Computed values

HISS gives MgV2ZrO6 (R3) a calculated HOMO-LUMO gap of 3.671 eV and a largest local spin magnetic moment μ_spin of 1.676 Bohr magnetons.

HSE06+D3(BJ) gives Rh_W in 2H-WSe2 (P6_3/mmc) (12.5% Rh) a calculated HOMO-LUMO gap of 0.000 eV.

SOGGA gives Ag_Hg (site 1 of 3) in BeHg5Te6 (Cm) (1 in 15) a calculated HOMO-LUMO gap of 0.000 eV.

DFT-HSE06 predicts that C_N (site 3 of 4) in Ta2Nb5N7 (P-6m2) (14.3% C) has a calculated HOMO-LUMO gap of 0.000 eV.

DFT (LDA) predicts that In4Al3Sb7 (Cm) has a calculated HOMO-LUMO gap of 0.178 eV and a calculated maximum bandgap in the neighbourhood of the Fermi energy of 0.468 eV.

DD-RSH-CAM gives Mn substituting for In in delafossite AgInO2 (R-3m) (1 in 7) a calculated HOMO-LUMO gap of 2.470 eV, a net spin magnetic moment per cell of 4 Bohr magnetons and a largest local spin magnetic moment μ_spin of 3.697 Bohr magnetons.

DFT-r2SCAN gives SnSe (I4/mmm) a calculated HOMO-LUMO gap of 0.000 eV.

r²SCAN+rVV10 predicts that Co substituting for Sn in chalcopyrite CdSnP2 (I-42d) (1 in 8) has a calculated HOMO-LUMO gap of 0.000 eV.

optB88-vdW gives PtPdTe2Se2 (P2_1/c) a calculated HOMO-LUMO gap of 0.000 eV.

MS1 predicts that Cd_Hg^{0} (site 2 of 3) in CdHgSe2 (P3m1) (36-atom cell) has a calculated HOMO-LUMO gap of 0.000 eV.

r²SCAN-L predicts that In_Sn in Zn2Sn2PSb3 (C2) (1 in 8) has a calculated HOMO-LUMO gap of 0.000 eV.

DFT-PBEsol predicts that P_Se (site 3 of 3) in Sb2Se3 (P2_1/m) (1 in 24) (remark: doubtful: it relaxed to a cell whose proportions differ from the given one's by over 8%) has a calculated HOMO-LUMO gap of 0.000 eV.

DFT-HSE06 predicts that Vac_Bi^{0} in SrAuBiSe3 (P2_1/m) (24-atom cell) has a calculated HOMO-LUMO gap of 0.000 eV.

DFT-PBEsol predicts that Vac_O^{0} (site 4 of 5) in Lu2AlNbO7 (Cm) (33-atom cell) has a calculated HOMO-LUMO gap of 1.715 eV.

DFT-HSE06 predicts that Ta_Ca in CaIn2Bi2 (P6_3/mmc) (1 in 6) (remark: doubtful: the moment doesn't fit the electron count, so bands are partly filled on this k-mesh) has a calculated HOMO-LUMO gap of 0.000 eV, a net spin magnetic moment per cell of 0.510 Bohr magnetons and a largest local spin magnetic moment μ_spin of 0.949 Bohr magnetons.

HSEsol predicts that Rb4MoS4 (P-43m) has a calculated HOMO-LUMO gap of 1.529 eV and a largest local spin magnetic moment μ_spin of 1.509 Bohr magnetons.

r²SCAN+D3(BJ) predicts that Si substituting for As (site 3 of 4) in In3Ga3P2As4 (P1) (1 in 8) has a calculated HOMO-LUMO gap of 0.000 eV.

DFT-r2SCAN gives a neutral Hg-on-Zn antisite in Hg3ZnS2Se2 (Cmm2) (32-atom cell) a calculated HOMO-LUMO gap of 0.000 eV.

DFT-PBEsol predicts that Ge6SSe4Te (P1) has a calculated HOMO-LUMO gap of 0.183 eV.

SCAN+rVV10 predicts that a neutral Ge vacancy (site 4 of 4) in SnGe7 (P-4m2) (32-atom cell) has a calculated HOMO-LUMO gap of 0.000 eV.

CAM-B3LYP gives a neutral Al vacancy in LaAlGeO5 (C2/c) (48-atom cell) a calculated HOMO-LUMO gap of 2.475 eV, a net spin magnetic moment per cell of 3 Bohr magnetons and a largest local spin magnetic moment μ_spin of 0.708 Bohr magnetons.

vdW-DF2 gives As_N (site 3 of 4) in Sc7AlN8 (P2/m) (1 in 16) a calculated HOMO-LUMO gap of 0.000 eV.

DFT-HSE06 gives a neutral Cu interstitial in H4CoO2Br2 (C2/m) (27-atom cell) a calculated HOMO-LUMO gap of 1.176 eV, a net spin magnetic moment per cell of 8 Bohr magnetons and a largest local spin magnetic moment μ_spin of 2.626 Bohr magnetons.

DFT-HSE06 gives Vac_P^{0} (site 4 of 8) in GaAl7P8 (P3m1) (64-atom cell) a calculated HOMO-LUMO gap of 0.000 eV.